Computed values

We ran rev-vdW-DF2 on the reaction H2* → 2 H* on Al-terminated θ-CuAl2(001) precovered with 9.6 Cl per nm² (periodic surface cell of 1.46 square nanometres) (remark: this method missed its lab check on clean surfaces' barriers; the layer has a lower arrangement that the search missed; the saddle has no imaginary mode on a rigid slab; the surface itself rearranges; may include a further rebuilding of the surface; DFT didn't follow the whole path) and found that its energy of the transition state relative to the gas-phase reactant is 0.95 eV.

When N-site Ge in β-N4Si3 (N site in a shell of 3 Si, mean radius 1.73 Å, charge states +1 and 0 with net moments of 0 μB and 1 μB respectively) is calculated with HISS (remark: one charge is never the lowest (negative U)), the mass-weighted displacement ΔQ between the charge states (+1/0) is 3.86 amu^½ Å and the largest displacement of an atom between the charge states (+1/0) is 0.41 Å.

We ran DFT (r2SCAN) on P63mc 4H-SiC with 0.781% substitution of Si by Al (3.8×10²⁰ cm⁻³) (ordered neutral h-site dopants, 4 C neighbors, undoped-host lattice (r2SCAN), site sym. 3m, w/o SOC) (remark: not checked against measurements; another form is close in energy, and other methods may prefer it) and found that its band velocity relative to the undoped band's (corrected for the array's band folding, at the Fermi surface) is 0.96, its spectral weight kept by the unfolded band (at the Fermi surface) is 70 %, its share of the band on Al (at the Fermi surface) is 1.9 % and its share of the band on the replaced atom before doping (at the Fermi surface) is 0.2 %.

We ran DFT (r2SCAN) on polar orthorhombic (Pca21) Hf0.5Zr0.5O2 with Fe on 6.25% of the cation sites and compensating vacancies on 1.56% of the O sites (stress-free, one quasi-random Hf15Zr15Fe2O63 cell, uniform polarization reversal with the polar and spacer layers swapping roles) (remark: the same calculation in r2SCAN+rVV10 missed its lab check; another path to the same state is lower; real films switch at far lower fields) and found that its intrinsic coercive field from the path's steepest slope (forward) is 12.3 MV/cm and its intrinsic coercive field from the path's steepest slope (backward) is 10.1 MV/cm.

When the dissociation of adsorbed CH3CH2OH into adsorbed CH3CH2O and H on Mo(110) is calculated with optB88-vdW//rev-vdW-DF2 (remark: the same calculation in rev-vdW-DF2 missed its lab check), the activation barrier from the adsorbed reactant is 0.26 eV and the energy of the transition state relative to the gas-phase reactant is -0.70 eV.

We ran DFT (r2SCAN) on a Zn atom (neighbours O at 1.86, 1.90 and 1.97 Å; nearest metal Ga at 2.83 Å; 2.01 Å from the defect) at an O vacancy (charge +1; the missing O was bonded to 1 In, 1 Ga and 1 Zn; nearest metals Ga at 1.7 Å, Zn at 2.0 Å, In at 2.1 Å, In at 3.3 Å and Zn at 3.4 Å) in amorphous oxide with a metal composition of In:Ga:Zn = 2:1:2 (remark: not checked against measurements; a learned potential made the glass; the structure isn't a minimum in HSE06; the isotropic part lacks core polarization; this form is never the stable one in HSE06) and found that its isotropic ⁶⁷Zn hyperfine coupling is 13.3 MHz, its principal ⁶⁷Zn hyperfine value (smallest in size) is 3.1 MHz, its principal ⁶⁷Zn hyperfine value (middle in size) is 10.1 MHz and its principal ⁶⁷Zn hyperfine value (largest in size) is 26.6 MHz.

We ran HSE06 on r²SCAN geometries on an H atom (neighbours In at 1.94 Å (which has 5 O), Ga at 2.05 Å (5 O), In at 2.29 Å (5 O); nearest O at 2.59 and 2.61 Å) at an O vacancy holding one H (charge -1; as H on metal; the missing O was bonded to 3 In and 1 Ga; nearest metals Ga at 2.0 Å, In at 2.3 Å, In at 2.3 Å, In at 2.8 Å and Zn at 3.5 Å) in amorphous oxide with a metal composition of In:Ga:Zn = 3:2:1 (remark: such values missed their lab check, which had only other elements; a learned potential made the glass; it may ionize in a larger cell; metals trap two of the electrons, and in HSE06 such forms are almost never as stable as charge +1; includes a lasting rearrangement of the glass) and found that its quadrupole coupling C_Q of ²H is 0.024 MHz and its field-gradient asymmetry η is 0.56.

When the reaction CCH2CH2CCCH2CHC* → CCH2CH2CCCHCHC* + H* on Ir(111) is calculated with rev-vdW-DF2 (remark: not checked against measurements), the reaction energy (each species adsorbed separately) is 0.07 eV.

When the gas-phase dissociative electron attachment e⁻ + Ga(OMe)2 → Ga(OMe) + OCH3⁻ is calculated with r²SCAN-D4//ωB97X-D3(BJ) (remark: not checked against measurements), the thermochemical threshold energy at 0 K is 0.17 eV.

We ran DFT (r2SCAN) on the (10-10) IDB* in AlN (P63mc) (ε⊥ = +3% (tension positive), energies as enthalpies at the resulting constant normal stress, period 30 Å) (remark: not checked against measurements) and found that its theoretical band gap narrowing is 0.065 eV, its valence band edge relative to the perfect crystal's is 0.051 eV and its conduction band edge relative to the perfect crystal's is -0.013 eV.

When the gas-phase dissociative ionization e⁻ + Si(tBu)Cl2 → SiCl2⁺ + tBu + 2 e⁻ is calculated with B2GP-PLYP-D3(BJ)//ωB97X-D3(BJ) (remark: not checked against measurements), the thermochemical threshold energy at 0 K is 11.24 eV.

We ran LAK on r²SCAN geometries on a Ga atom (neighbours O at 1.83, 1.90 and 1.93 Å; nearest metal Ga at 2.73 Å; 1.97 Å from the defect) with the most spin in its sphere at an O vacancy (charge +1; the missing O was bonded to 1 Ga and 3 Zn; nearest metals Ga at 2.0 Å, Zn at 2.2 Å, Zn at 2.3 Å, Zn at 2.7 Å and Zn at 3.3 Å) in amorphous Ga-Zn mixed oxide with a molar Ga-to-Zn ratio of 1:2 (remark: not checked against measurements; a learned potential made the glass; the isotropic part lacks core polarization; this form is never the stable one in HSE06) and found that its isotropic ⁶⁹Ga hyperfine coupling is 2361 MHz, its principal ⁶⁹Ga hyperfine value (smallest in size) is 2293 MHz, its principal ⁶⁹Ga hyperfine value (middle in size) is 2294 MHz and its principal ⁶⁹Ga hyperfine value (largest in size) is 2497 MHz.

We ran PBEsol + SOC + Boltzmann transport on P-3m1 Pt2Al3(01-12) roughened by a half-monolayer strip of its own atoms between two straight steps (inter-step distance around 17.9 Å, slab cross-section 151 Å²) (remark: the same calculation in r2SCAN missed its lab check on pure metals) and found that its diffuseness 1 - p of electron scattering (share of drift momentum lost, 0 if specular) is 0.581, its added resistivity times thickness per surface of a thick film (averaged over current directions) is 17.35 μΩ cm nm, its added resistivity times thickness per surface of a thick film (current along [2-1-10], parallel to the steps) is 2.72 μΩ cm nm and its added resistivity times thickness per surface of a thick film (current along [01-1-1], across the steps) is 31.48 μΩ cm nm.

When the (011) twin boundary in C54 TiSi2 (with a the shortest axis and c the longest) is calculated with PBEsol + Landauer transport (remark: the same calculation in r2SCAN missed its lab check on pure metals' clean boundaries), the specific resistance is 0.779 fΩ m², the mean electron reflection probability is 32.3 % and the Landauer conductance per area is 0.4142 ×10¹⁵ S/m².

When the reaction Hf(OCH3)3* + CH3OH(g) → Hf(OCH3)4* + H* (on O) at a top Hf atom (originally bonded to 6 O) on clean (-111) facet of m-HfO2 (in-plane supercell area: 1.31 nm2) is calculated with RPBE//r²SCAN+rVV10 (remark: not checked against measurements; a state may be metastable), the reaction energy of the ligand's uptake is 0.33 eV.

We ran DD-RSH-CAM on an As interstitial in wurtzite InN (remark: a lower state may be missing; a further charge may be stable; this method missed its lab check) and found that its highest stable charge is 3 e and its lowest stable charge is 0.00 e.

We ran DFT (r2SCAN) on an O atom (bonded to 2 In and 2 Zn; 2.82 Å from the defect) at an O vacancy holding one H (charge +1; as H on metal; the missing O was bonded to 3 In and 1 Ga; nearest metals Ga at 1.8 Å, In at 2.2 Å, In at 2.3 Å, In at 2.3 Å and In at 3.4 Å) in amorphous oxide with a metal composition of In:Ga:Zn = 5:1:3 (remark: such values missed their lab check; a learned potential made the glass; the sign means little, as η is near 1) and found that its quadrupole coupling C_Q of ¹⁷O is 2.41 MHz and its field-gradient asymmetry η is 0.94.

When an O atom (bonded to 3 In; 2.92 Å from the defect) at interstitial H (charge -1; as H on metal; nearest metals Zn at 1.7 Å, In at 2.1 Å, Ga at 2.2 Å, In at 3.2 Å and In at 3.7 Å) in amorphous oxide with a metal composition of In:Ga:Zn = 4:1:1 is calculated with DFT (r2SCAN) (remark: such values missed their lab check; a learned potential made the glass; usually not the lowest form at this charge; includes a lasting rearrangement of the glass), the quadrupole coupling C_Q of ¹⁷O is 3.29 MHz and the field-gradient asymmetry η is 0.59.

When the reaction O-H* + AlMe2(OiPr) → O-AlMe(OiPr)* + CH4 (AlMe2(OiPr) = isopropoxodimethylaluminium) at a full inhibitor layer of (dimethylamino)trimethylsilane (bound by SiMe3(NMe2) + H* → SiC3H9* + C2H7N; 2.7 per nm²), less one molecule per cell, on OH-terminated amorphous Al2O3 (7.2 OH nm⁻²) (in-plane cell area 1.11 nm², pressure of the gas 10 Pa) is calculated with transition-state theory on rev-vdW-DF2//r²SCAN+rVV10 (remark: not checked against measurements; one patch of a glass that a learned potential made; the slab has a lower form; with estimated vibrations), the log10 of the net rate per site in s⁻¹, ignoring competing reactions (150 °C) is 4.4, the log10 of the net rate per site in s⁻¹, ignoring competing reactions (250 °C) is 4.3 and the log10 of the net rate per site in s⁻¹, ignoring competing reactions (350 °C) is 4.3.

When gaseous Ru(CO)4(thf)⁻ (doublet, in loosely held pieces, anion of: tetracarbonyl(tetrahydrofuran)ruthenium) is calculated with ωB97X-D3(BJ), the shortest Ru-C distance is 1.885 Å.

We ran ωB97M-V//ωB97X-D3(BJ) on gaseous SiH2(OiPr) (name: dihydrido(isopropoxo)silicon) and found that its Si 3p share of the extra electron's orbital in the relaxed anion is 66 %, its Si 3s share of the extra electron's orbital in the relaxed anion is 20 %, its H 1s share of the extra electron's orbital in the relaxed anion is 9 % and its root-mean-square radius of the extra electron's orbital in the relaxed anion is 1.8 Å.

When WOI3 adsorbed on Si-terminated t-WSi2(112) is calculated with rev-vdW-DF2 (remark: this method missed its lab check on binding energies; the surface itself rearranges; some starts fell apart, so it may be short-lived), the harmonic free energy of adsorption at 10 Pa (200 °C) is -2.21 eV, the harmonic free energy of adsorption at 10 Pa (300 °C) is -1.89 eV and the harmonic free energy of adsorption at 10 Pa (400 °C) is -1.58 eV.

When the band of the C-N stretch of NH bonded to C and Hf (mixed with the bend of CH bonded to two C; one mode per cell) at the reacting site after the step OH* + aniline → NHPh* + H2O on hydroxylated (-111) face of monoclinic-phase HfO2 with singly coordinated OH at 2.3 nm⁻² and bridging OH at 2.3 nm⁻² (slab model with a cell area of 1.3 nm²) is calculated with DFT (PBEsol) (remark: such values missed their lab check in r2SCAN+rVV10; the product may have lower forms), the harmonic wavenumber is 1263 cm-1.

We ran r²SCAN+rVV10 on a single B adatom on Ag(111) (remark: not checked against measurements) and found that its adsorption energy from the free atom (negative if bound) is -3.119 eV.